{"formula": "SrYBi", "sg": "I4/mmm", "xc": "r2SCAN+rVV10", "site moments (Y) [μB]": 0.41}
{"formula": "GaRhRuY2", "sg": "Imm2", "xc": "DFT (r2SCAN)", "colour CIELAB (L*)": 74, "colour CIELAB (a*)": 4, "colour CIELAB (b*)": -4, "colour CIELAB (C*)": 6}
{"formula": "Ba2CuF14Sn2", "sg": "C2/c", "xc": "r2SCAN shifted to the HSE06 gap", "onset of direct absorption at 1 per μm [eV]": 7.02, "calculated onset above band gap [eV]": 1.75, "onset of direct absorption at 10 per μm [eV]": 7.76, "direct absorption at 589 nm [per μm]": 0.00, "efficiency of an ideal solar cell 0.5 μm thick by direct absorption [%]": 0.0}
{"formula": "Nb14RhTa", "sg": "P4/mmm", "xc": "DFT (r2SCAN)", "interband ε2 (3 eV)": 17, "interband ε2 (5 eV)": 17}
{"formula": "B3Cu2Ir3Ru", "sg": "Amm2", "xc": "DFT (r2SCAN)", "mean Bader charge (Ru) [e]": 0.10, "mean Bader charge (Ir) [e]": -0.34, "mean Bader charge (Cu) [e]": 0.17, "mean Bader charge (B) [e]": 0.19}
{"formula": "BiCsPd2", "sg": "Pmmn", "xc": "r2SCAN+rVV10", "calculated band gap with spin-orbit coupling [eV]": 0.00}
{"formula": "Gd2MoO9Ra3", "sg": "P-3m1", "xc": "DFT (r2SCAN)", "effective density of valence states at 300 K [per cm³]": 4.4e+19, "distance to the next valence band of its spin [eV]": 0.00, "distance to the valence top of the other spin [eV]": 0.43}
{"formula": "Ac2N2Te", "sg": "C2/c", "xc": "DFT (r2SCAN)", "electron density of states mass [m_e]": 0.45, "effective density of conduction states at 300 K [per cm³]": 7.5e+18, "distance to the next conduction band [eV]": 0.96, "hole mass [m_e]": 0.79, "hole density of states mass [m_e]": 2.7, "effective density of valence states at 300 K [per cm³]": 1.1e+20}
{"formula": "HfLa2MgO6", "sg": "R-3", "xc": "DFT (r2SCAN)", "cohesive energy with spin-orbit coupling [eV/atom]": 6.86}
{"formula": "Ca3Mg2Zn", "sg": "P4/mmm", "xc": "DFT (r2SCAN)", "states at the Fermi level [per eV per atom]": 0.72}
{"formula": "F12K4Mg3Na", "sg": "Im-3m", "xc": "DFT (r2SCAN)", "states at the Fermi level per eV per atom of its element (F 2p)": 0.89}
{"formula": "C12H8Cl2N2O5", "sg": "Cc", "xc": "r2SCAN+rVV10", "energy above hull [meV/atom]": 289, "cohesive energy [eV/atom]": 5.11, "density [g/cm³]": 1.85}
{"formula": "Na3Sc2Te6U", "sg": "C2/m", "xc": "r2SCAN+rVV10", "electrons per atom (filled shells, Sc 3d)": 1.6, "band centre from the valence band top (filled shells, Sc 3d) [eV]": -2.91, "electrons per atom (filled shells, U 6d)": 2.1, "electrons per atom (filled shells, U 5f)": 3.2, "band centre from the valence band top (filled shells, U 5f) [eV]": -0.15, "electrons per atom (filled shells, Te 5s)": 1.7}
{"formula": "Cs3H5Rb2", "sg": "C2/m", "xc": "r2SCAN+rVV10", "electron density of states mass [m_e]": 0.72, "effective density of conduction states at 300 K [per cm³]": 1.5e+19, "distance to the next conduction band [eV]": 0.35, "hole mass [m_e]": 2.0, "hole density of states mass [m_e]": 2.8, "effective density of valence states at 300 K [per cm³]": 1.1e+20}
{"formula": "NaLi2NpO4", "sg": "I-4m2", "xc": "r2SCAN+U", "volume [Å³/atom]": 11}
{"formula": "La2Ni3RhSb4", "sg": "P-4m2", "xc": "DFT (r2SCAN)", "electrons per atom (filled shells, Rh 4d)": 8.5, "band centre from the Fermi level (filled shells, Rh 4d) [eV]": -2.43, "electrons per atom (filled shells, Sb 5s)": 1.6, "band centre from the Fermi level (filled shells, Sb 5s) [eV]": -10.04, "electrons per atom (filled shells, Sb 5p)": 3.5, "band centre from the Fermi level (filled shells, Sb 5p) [eV]": -3.76}
{"formula": "AlCeCu4", "sg": "Cmmm", "xc": "DFT (r2SCAN)", "electrons per atom (filled shells, Ce 5d)": 2.6, "band centre from the Fermi level (filled shells, Ce 5d) [eV]": -2.41, "electrons per atom (filled shells, Ce 4f)": 1.1, "band centre from the Fermi level (filled shells, Ce 4f) [eV]": -0.41, "electrons per atom (filled shells, Cu 3d)": 9.7, "band centre from the Fermi level (filled shells, Cu 3d) [eV]": -3.21}
{"formula": "IrRbSe2", "sg": "P-3m1", "xc": "DFT (r2SCAN)", "r2SCAN gap without the coupling [eV]": 1.32}
{"formula": "P3Sc8SeTe4", "sg": "R-3m", "xc": "DFT (r2SCAN)", "unscreened plasma energy of free electrons [eV]": 3.02, "least unscreened plasma energy over polarisations [eV]": 1.82, "lowest plasmon [eV]": 17.31, "sunlight absorbed by an opaque piece [%]": 60, "daylight through a 10 nm film [%]": 47, "width of hyperbolic range [eV]": 0.42}
{"formula": "Ga4In", "sg": "I4/mmm", "xc": "DFT (r2SCAN)", "states at the Fermi level [per eV per atom]": 0.34}
{"formula": "GaSbSe5Sr2", "sg": "Cmc21", "xc": "r2SCAN+rVV10 shifted to the HSE06 gap", "refractive index at 589 nm (along a)": 3.46, "refractive index at 589 nm (along b)": 3.14, "refractive index at 589 nm (along c)": 3.42}
{"formula": "Cr4Pt15Cu", "sg": "P4/mmm", "xc": "DFT (r2SCAN)", "states at the Fermi level [per eV per atom]": 1.19}
{"formula": "C3Mn2V4Zn3", "sg": "C2/c", "xc": "DFT (r2SCAN)", "mean Bader charge (V) [e]": 1.23, "mean Bader charge (Mn) [e]": 0.69, "mean Bader charge (Zn) [e]": -0.42, "mean Bader charge (C) [e]": -1.68}
{"formula": "AgF6Sr", "sg": "P-1", "xc": "hybrid DFT (HSE06)", "calculated least direct gap [eV]": 2.17}